Simulation summary

We ran r2SCAN+rVV10 on Fe3Cu [Cmcm] and found that its density of states within about 0.4 eV of the Fermi level is 0.685 states/eV per atom, its spin polarisation near the Fermi level is -58.30 %, its largest spin moment on one atom is 2.948 μB, its orbital moment of the most magnetic element is 0.037 μB and its energy relative to the P63/mmc order is -45.27 meV/atom.